{"formula": "Mg7Ga5", "sg": "C2/m", "xc": "r²SCAN", "unscreened Drude plasma frequency ħω_p [eV]": 6.31, "smallest eigenvalue of the unscreened plasma frequency tensor [eV]": 5.89, "position of the lowest plasmon resonance [eV]": 12.60, "−ε1/ε2 at 633 nm": 1.8, "solar absorptance at zero transmittance [%]": 14, "visible transmittance T_vis at a film thickness of 10 nm [%]": 14}
{"formula": "K4MgCdSn2", "sg": "P-6m2", "xc": "r²SCAN", "reflectivity (450 nm) [%]": 51, "reflectivity (550 nm) [%]": 48, "reflectivity (633 nm) [%]": 46, "reflectivity (650 nm) [%]": 44}
{"formula": "Nb3Al3N", "sg": "Fd-3m", "xc": "r²SCAN", "K0 [GPa]": 196}
{"formula": "AgSb2O6", "sg": "C2/m", "xc": "r²SCAN", "average volume per atom [Å³/atom]": 12.8}
{"formula": "Zn2GeAs4", "sg": "Pnma", "xc": "r²SCAN", "mean atoms-in-molecules (AIM) basin volume for Zn [Å3]": 15.7, "mean atoms-in-molecules (AIM) basin volume for Ge [Å3]": 18.9, "mean atoms-in-molecules (AIM) basin volume for As [Å3]": 25.4}
{"formula": "C14H18N4Se2", "sg": "P-1", "xc": "r²SCAN+rVV10 shifted to the HSE06 gap", "long-wavelength refractive index": 1.87, "high-frequency dielectric constant ε∞": 3.51, "589 nm refractive index": 1.94, "long-wavelength birefringence": 0.293, "birefringence value (Δn) at λ = 589 nm": 0.345, "Abbe value": 18}
{"formula": "Y8Ge3Se3S", "sg": "R-3m", "xc": "r²SCAN+rVV10", "unscreened plasma frequency [eV]": 2.35, "√⟨v_F²⟩ [×10⁵ m/s]": 3.97, "bulk resistivity × electron mean free path [×10⁻¹⁶ Ω m²]": 38.4, "lowest plasma frequency ωp [eV]": 2.34, "plasma frequency along the direction where it is highest [eV]": 2.38, "electrical resistivity times electron mean free path (ρ·λ) for transport along the best axis [×10⁻¹⁶ Ω m²]": 35.7}
{"formula": "NbV2W", "sg": "P4/mmm", "xc": "r²SCAN", "unscreened Drude plasma frequency ħω_p [eV]": 6.18, "smallest eigenvalue of the unscreened plasma frequency tensor [eV]": 5.11, "position of the lowest plasmon resonance [eV]": 11.16, "solar absorptance at zero transmittance [%]": 34, "visible transmittance T_vis at a film thickness of 10 nm [%]": 17, "width of the hyperbolic frequency range [eV]": 0.00}
{"formula": "YRhInAl4", "sg": "P4/mmm", "xc": "r²SCAN", "electron occupation of the 5p subshell per indium atom": 2.2, "occupied In 5p band center relative to the Fermi level [eV]": -3.23, "electron occupation of the 3p subshell per aluminum atom": 2.0, "occupied Al 3p band center relative to the Fermi level [eV]": -3.58}
{"formula": "La7PCl12", "sg": "R-3", "xc": "r²SCAN+rVV10", "basal-plane hole effective mass [m0]": 0.77, "hole effective mass along the c axis [m0]": 1.0}
{"formula": "Co21Sn2B6", "sg": "Fm-3m", "xc": "r²SCAN", "mean atoms-in-molecules (AIM) basin volume for Co [Å3]": 10.3, "mean atoms-in-molecules (AIM) basin volume for Sn [Å3]": 14.8, "mean atoms-in-molecules (AIM) basin volume for B [Å3]": 7.5}
{"formula": "Zr3ZnC", "sg": "Cmcm", "xc": "r²SCAN", "average volume per atom [Å³/atom]": 17.8}
{"formula": "Li2CdGe", "sg": "Fm-3m", "xc": "r²SCAN", "optical absorption per unit volume of a small spherical particle in water between 400 and 700 nm [μm²/μm³]": 7.5, "optical absorption per unit volume of a small spherical particle in water between 700 and 1350 nm [μm²/μm³]": 7.0}
{"formula": "Ag2FeI4", "sg": "I-42m", "xc": "r²SCAN+U+rVV10", "mean atoms-in-molecules (AIM) basin volume for Ag [Å3]": 25.2, "mean atoms-in-molecules (AIM) basin volume for Fe [Å3]": 16.1, "mean atoms-in-molecules (AIM) basin volume for I [Å3]": 45.8}
{"formula": "Sc5ZrPt4", "sg": "P4/mmm", "xc": "r²SCAN", "remark": "metallic, and in good metals electrons carry most of the heat", "bulk-to-shear modulus ratio": 2.65, "longitudinal acoustic velocity [km/s]": 4.32, "speed of sound (transverse waves) [km/s]": 2.16, "average sound velocity [km/s]": 2.42, "Debye characteristic temperature [K]": 271, "minimum lattice thermal conductivity [W/(m·K)]": 0.68}
{"formula": "BaIr2GeAs", "sg": "I4mm", "xc": "r²SCAN", "11 component of the elastic stiffness tensor in Voigt notation [GPa]": 193, "12 component of the elastic stiffness tensor in Voigt notation [GPa]": 70.1, "13 component of the elastic stiffness tensor in Voigt notation [GPa]": 54.8, "33 component of the elastic stiffness tensor in Voigt notation [GPa]": 99.3, "44 component of the elastic stiffness tensor in Voigt notation [GPa]": 33.2, "66 component of the elastic stiffness tensor in Voigt notation [GPa]": 88.2}